DFT results

According to r2SCAN meta-GGA, a vacant Si site near the interface of an amorphous SiO2 overlayer on amorphous InGaZnO4 (distance from interface 1 into the amorphous SiO2: 1.8 Å) (remark: one site in one model; includes a wider rearrangement of the stack; an unsure charge correction; the same calculation in HSE06 missed its lab check) has a transition level above valence band of amorphous InGaZnO4 (0/-2) of 1.07 eV and a transition level above valence band of amorphous InGaZnO4 (-2/-4) of 1.40 eV.

At the HSE06 hybrid DFT level, vacant O site near the boundary between non-crystalline Al2O3 and non-crystalline InGaZnO4 (distance from interface 2 into the amorphous Al2O3: 0.4 Å) (remark: one site in one model; one charge is only metastable; the defect moves or rebonds away from this site; an unsure charge correction; a lower structure may be missing; this method missed its lab check) shows a transition level above valence band of amorphous InGaZnO4 (+2/+1) of 5.28 eV.

According to TASK, C on O's site with added H near the interface of amorphous HfO2 on amorphous InGaZnO4 (1.0 Å into the amorphous InGaZnO4 from interface 2) (remark: one site in one model; the glass itself may hold the carrier; the passivant doesn't stay bonded at the defect; includes a wider rearrangement of the stack; an unsure charge correction; the same calculation in HSE06 missed its lab check) has a transition level above valence band of amorphous InGaZnO4 (+5/-1) of 2.39 eV.